Calculated properties

Y4ThN5 in I4/m, tetragonal | the bands' velocities (r2SCAN, with PBEsol's spin-orbit correction) | plasma frequency (r2SCAN, with any SOC correction): 4.08 eV
In3Te4 in C2/m | r2SCAN | V/N: 31.7 Å³/atom
Rb2Mn3O4 in C2/c, temperature: 300, mass of: Rb, mass: 300.0 | Boltzmann equation in the hybrid HSE06, with Rb's mass set to 300 | average fractional linewidth Γ/ω at T = 300 K from the HSE06 phonon BTE with a fictitious mass for one atomic species: 3.37 % | proportion of lattice thermal conductivity due to interband phonon tunnelling at 300 K (Boltzmann transport, HSE06, modified mass for one element): 17.89 % | Γ_4ph/Γ_total of heat-carrying modes (300 K, BTE, HSE06, modified mass for one element): 11.6 % | MFP above which phonons carry half of the heat at 300 K (HSE06 Boltzmann transport, mass of one element altered): 6.4 nm
MnFe3Si4 in R3, rhombohedral, (2-1-13)-oriented surface | r2SCAN | surface energy: 2.08 J/m^2
spinel zinc gallium oxide in Fd-3m, cubic | PBEsol | theoretical density: 6.16 g cm⁻³ | decomposition energy ΔEd (compound minus competing phases): -60 meV atom⁻¹; vs observed: density = 6.1544 g/cm³
Sc2V3O8 in C2, monoclinic | r2SCAN | ΔHf: -3.01 eV/atom
SrNb8O14 in Pbam, orthorhombic | r2SCAN | theoretical density: 6.19 g cm⁻³ | decomposition energy ΔEd (compound minus competing phases): -29 meV atom⁻¹ | E_coh: 6.81 eV/atom
NaMnO2 in Pmmn, start: r²SCAN | spin-polarised G0W0 from r2SCAN (with PBEsol+U's spin-orbit coupling added) | Eg (r²SCAN+G₀W₀+SOC): 3.15 eV | CBM exchange splitting Δex (G₀W₀/r²SCAN + SOC): 0.00 eV | E(lowest empty d) − E_CBM (G₀W₀/r²SCAN + SOC): 0.00 eV
MgHgTe2 in I-42d, tetragonal | r2SCANh | total magnetic moment per atom: 0.00 μB/atom
LiGaGe-type lithium zinc antimonide | r2SCAN | B0: 51 GPa
Na2MgGeO4 in Pc, monoclinic | G0W0 from r2SCAN, with spin-orbit coupling where it matters, at 300 K | DOS mass of holes mdh from G0W0 quasiparticle bands: 7.15 m_e
BaO3 in Aea2 | r2SCAN | total magnetic moment per atom: 0.00 μB/atom
Sr6HfO8 in Fm-3m, cubic | HSE06 | ΔHf: -2.98 eV/atom
AgZn2AlS4 in I-4, tetragonal | r2SCAN | ΔHf: -0.92 eV/atom
Mo5SiB2 in I4/mcm | r2SCAN, from the Fermi surface | mean free-carrier plasma frequency ωpl: 4.67 eV
Tb2TiO5 in Pnma, orthorhombic | r2SCANh (remark: without LO-TO splitting) | maximum zone-center phonon frequency (no LO-TO splitting): 874 cm^-1